DFT results

[r²SCAN] Ag₃BS₃ [No. 15]: effective mass of holes in the b direction = 0.83 m0, valence-band hole effective mass at an angle of 7° to the reciprocal axis a* = 1.3 m0, m* of holes at 7° from the c-axis = 7.0 m0
[r²SCAN+rVV10] YAuTe₂ [No. 113]: ab-plane hole mass = 0.34 m0, m*h,∥c = 0.42 m0
[r²SCAN] LiAgV₂O₄F₄ [No. 13]: m*h,∥c = 12 m0, effective mass of holes in the b direction = 21 m0
[r²SCAN] Sr₂CaCu₂O₄Cl₂ [No. 139]: ab-plane hole mass = 0.34 m0
[r²SCAN] Y₄TiO₄Se₄ [No. 12]: effective mass of holes in the b direction = 0.29 m0, effective mass of holes at 7° to the a-axis = 1.4 m0, valence-band hole effective mass at an angle of 7° to the reciprocal axis c* = 6.5 m0
[r²SCAN+rVV10] C₇H₂BrF₄NO [No. 2]: valence-band hole effective mass at an angle of 18° to the reciprocal axis c* = 3.4 m0, valence-band hole effective mass at an angle of 7° to the reciprocal axis a* = 3.8 m0
[r²SCAN+rVV10] SrTeSe₂ [No. 6]: valence-band hole effective mass at an angle of 17° to the reciprocal axis a* = 0.85 m0, effective mass of holes in the b direction = 1.7 m0, m* of holes at 17° from the c-axis = 4.5 m0
[r²SCAN] scheelite thorium orthogermanate: ab-plane hole mass = 2.8 m0, m*h,∥c = 4.7 m0
[r²SCAN] Na₃Sb₃O₆(AsO₄)₂ [No. 14]: effective mass of holes in the b direction = 1.6 m0, m*h,∥c = 2.7 m0
[r²SCAN] RbSrSiO3(OH) [P21]: m* of holes at 2° from the c-axis = 1.6 m0, valence-band hole effective mass at an angle of 2° to the reciprocal axis a* = 3.0 m0
[r²SCAN+rVV10] Ba₂GeP₂ [No. 14]: hole effective mass perpendicular to the bc plane = 0.65 m0, m*h,∥c = 1.3 m0, effective mass of holes in the b direction = 2.9 m0
[r²SCAN+U] AgBiNiF₆ [No. 163]: m*h,∥c = 22 m0
[r²SCAN] BiCuGe₂O₆ [No. 15]: m* of holes at 8° from the c-axis = 9.6 m0, effective mass of holes in the b direction = 28 m0, valence-band hole effective mass at an angle of 8° to the reciprocal axis a* = 29 m0
[r²SCAN+U] nickel(II) metavanadate [No. 162]: ab-plane hole mass = 5.5 m0, m*h,∥c = 1.8 m0
[r²SCAN+rVV10] C₁₃H₁₃BrCuN₂O₂ [No. 2]: effective mass of holes at 12° to the a-axis = 27 m0
[r²SCAN+rVV10] Cs₄Au₂BiAs [No. 38]: effective mass of holes in the b direction = 0.85 m0, effective hole mass parallel to a = 2.3 m0, m*h,∥c = 3.3 m0
[r²SCAN+U] MnAlO₃ [No. 2]: hole effective mass at 11° from [1−11] = 1.6 m0, hole effective mass at 17° from [10−1] = 5.5 m0, hole effective mass mh* at 15° from [010] = 9.2 m0
[r²SCAN+U] La₂CrO₅ [No. 62]: effective mass of holes in the b direction = 0.90 m0
[r²SCAN] Hf(AsO₄)F [No. 12]: hole effective mass perpendicular to the ab plane = 3.4 m0, effective hole mass parallel to a = 12 m0, effective mass of holes in the b direction = 20 m0
[r²SCAN+U] LiMn₂F₆ [No. 5]: hole effective mass at 18° from [10−1] = 3.8 m0, effective mass of holes in the b direction = 5.9 m0
[r²SCAN] Cs₃K₂TlF₆ [No. 12]: effective mass of holes in the b direction = 1.5 m0, m*h,∥c = 7.9 m0
[r²SCAN+U] BaAgFeF₇ [No. 9]: hole effective mass perpendicular to the bc plane = 31 m0
[r²SCAN+U] KBaVF₆ [No. 156]: ab-plane hole mass = 13 m0
[r²SCAN+U] Li₂MnIrO₆ [No. 5]: effective mass of holes in the b direction = 2.1 m0, effective hole mass parallel to a = 3.2 m0